| Crystal | Space group | System | Functional | Result | expt. |
|---|---|---|---|---|---|
| WFe2 | I4/mmm | - | DFT-r2SCAN | density 12.71 g/cm³; energy above competing phases 123 meV/atom; cohesive energy 5.64 eV/atom; states at Fermi level 0.51 per eV per atom | - |
| AgBiS2 | R-3m | - | DFT-r2SCAN | density 7.11 g/cm³; energy above competing phases 10 meV/atom; cohesive energy 3.08 eV/atom | AgBiS2 (matildite, P-3m1): density = 6.9 g/cm³ (measured density) |
| Sc4TiNi5 | P4/mmm | (112) surface, no spin | DFT-r2SCAN | surface energy 1.6 J/m2 | - |
| TaVC | P3m1 | - | DFT-r2SCAN | volume 12 Å³/atom | - |
| MnZnGe | F-43m | - | DFT-r2SCAN | shear modulus 13 GPa; Young's modulus 37 GPa | - |
| tetragonal BaMoO4 (1 1 4) | - | - | DFT-r2SCAN | surface energy 0.5 J/m2 | - |
| uzonite (As4S5) | - | - | DFT-HSE06 | theoretical least direct gap 2.78 eV | - |
| LiHC2O2 | P21/c | - | diffusion Monte Carlo on cohesion (with LDA's fixed nodes) | cohesive energy by diffusion Monte Carlo 5.25 eV per atom | - |
| Zr2Al3 (1 1 0) | Fdd2 | - | DFT-r2SCAN | surface energy 1.9 J/m2 | - |
| TaSe | R-3m | - | G0W0 from HSE06 with spin-orbit coupling | margin of the class by G0W0 0.02 eV | - |
| Eu3CdO | Pm-3m | - | DFT-r2SCAN | density 7.57 g/cm³; energy above competing phases 2 meV/atom; cohesive energy 3.46 eV/atom; states at Fermi level 1.24 per eV per atom | - |
| tetragonal V2O(PO4) | - | - | DFT-r2SCAN | bulk modulus 179 GPa | - |